First-principles data

Q: What does DFT (r2SCAN) give for W₅N₆ in P6₃/mcm?
A: The zz component of the N electric-field-gradient tensor in its principal axis system is -1.37 ×10²¹ V/m², the asymmetry parameter of the electric field gradient at N is 0.58, the N quadrupolar coupling constant C_Q (absolute value) is 0.678 MHz and the highest NQR transition frequency for N is 0.606 MHz.

Q: What does DFT (r2SCAN) give for Ti₈AlSn₂ in C2/m?
A: The Ti 3d contribution to N(E_F) in states per eV per Ti atom is 0.84, the Al 3p contribution to N(E_F) in states per eV per Al atom is 0.13, the Sn 5s contribution to N(E_F) in states per eV per Sn atom is 0.019 and the Sn 5p contribution to N(E_F) in states per eV per Sn atom is 0.15.

Q: What does DFT (r2SCAN) give for ZnGe₁₄Si₁₇ in Pm?
A: The Zn 3d contribution to N(E_F) in states per eV per Zn atom is 0.043, the Ge 4s contribution to N(E_F) in states per eV per Ge atom is 0.010, the Ge 4p contribution to N(E_F) in states per eV per Ge atom is 0.12 and the Si 3p contribution to N(E_F) in states per eV per Si atom is 0.11.

Q: What does DFT (r2SCAN) give for Zr₂CuAl₈ in P4/mmm?
A: The interband ε_2 at 0.5 eV is 108, the interband ε_2 at 0.75 eV is 57, the interband ε_2 at 1 eV is 45, the interband ε_2 at 1.25 eV is 26, the interband ε_2 at 1.5 eV is 23 and the interband ε_2 at 2 eV is 18.